Calculations on CsRb5Au2C8N8 [No. 1] with hybrid DFT (HSE06) yield an enthalpy of formation of -0.2 eV atom⁻¹.
With DFT (PBEsol), we obtain for TaSi5C6 [No. 156] an enthalpy of formation of -0.1 eV atom⁻¹.
With hybrid DFT (HSE06), we obtain for RhPt3Zn4 [P4/mmm] an enthalpy of formation of -0.7 eV atom⁻¹.
Calculations on TlPF6 [No. 148] with r²SCAN+SOC yield an enthalpy of formation of -2.7 eV atom⁻¹.
Calculations on Cs4Cu3AgPo4 [No. 121] with SCAN+rVV10 (remark: doubtful: it includes the strain energy of another functional's geometry) yield an enthalpy of formation of -0.4 eV atom⁻¹.
With DFT (PBEsol), we obtain for MoPt2Au [P4/mmm] an enthalpy of formation of -0.2 eV atom⁻¹.
With hybrid DFT (HSE06), we obtain for ScAlN2 [P4/nmm] an enthalpy of formation of -1.6 eV atom⁻¹.
With r²SCAN+D3(BJ), we obtain for Mg4ZnCdO6 [No. 12] an enthalpy of formation of -2.5 eV atom⁻¹.
With DFT (LDA), we obtain for HfTiIr2Au2Ga2 [No. 115] (remark: doubtful: it includes the strain energy of another functional's geometry) an enthalpy of formation of -0.5 eV atom⁻¹.
With DFT (PBEsol), we obtain for BaSn3Pd [No. 107] an enthalpy of formation of -0.7 eV atom⁻¹.
With rev-vdW-DF2, we obtain for RbKNaRhH6 [No. 156] an enthalpy of formation of -0.3 eV atom⁻¹.
Calculations on AsOBr [P4/nmm] with r²SCAN+D3(BJ) yield an enthalpy of formation of -0.8 eV atom⁻¹.
Calculations on Zn2Sn2Sb3P [C2] with DFT (PBEsol) yield an enthalpy of formation of 0.0 eV atom⁻¹.
With DFT (LDA), we obtain for Ga3AlAsSb3 [Cm] an enthalpy of formation of -0.2 eV atom⁻¹.
With RPA@r²SCAN, we obtain for AgZn5 [No. 189] an enthalpy of formation of -0.1 eV atom⁻¹.
Calculations on BaGa3Cd [No. 107] with DFT (r2SCAN) yield an enthalpy of formation of -0.4 eV atom⁻¹.
With PET-OMat-S (machine-learned potential), we obtain for Zn2GeSiN4 [I-42m] an enthalpy of formation of -0.5 eV atom⁻¹.
Calculations on ordered CdS0.75Se0.25 [No. 156] with DFT (PBEsol) yield an enthalpy of formation of -0.6 eV atom⁻¹.
Calculations on Mg3Pt3Ge [No. 166] with AM05 yield an enthalpy of formation of -0.6 eV atom⁻¹.
With hybrid DFT (HSE06), we obtain for Mn2SnS4 [No. 65] an enthalpy of formation of -0.9 eV atom⁻¹.
With DFT (LDA), we obtain for NaYIn2I6 [No. 146] an enthalpy of formation of -1.3 eV atom⁻¹.
Calculations on TiIr [No. 123] with DFT (r2SCAN) yield an enthalpy of formation of -0.9 eV atom⁻¹.
Calculations on Y3Sc2Ga2N7 [No. 139] with DFT (r2SCAN) yield an enthalpy of formation of -1.4 eV atom⁻¹.
Calculations on TaNi [No. 63] with hybrid DFT (HSE06) yield an enthalpy of formation of -0.1 eV atom⁻¹.